Calculated properties

Interstitial P in Al (space group Fm-3m) (most stable site, P next to 6 Al, host Al displaced off the lattice sites) was studied in r2SCAN, where its shortest P-Al distance equals 2.24 Å and its distance of P from the nearest ideal Al site (a vacated one) equals 1.47 Å.